Computed values

Ti4Mo3 (space group C2/m, monoclinic) (-1.5% biaxial strain in the (100) plane) was studied in r2SCAN meta-GGA, where its longest distance from Mo to its first shell of neighbours equals 2.807 Å and its strain normal to the (100) plane equals 1.783 %.
Within DFT (PBEsol), Mo2Ag3Co3 (space group Amm2) is found to have a longest distance from Mo to its first shell of neighbours of 2.846 Å.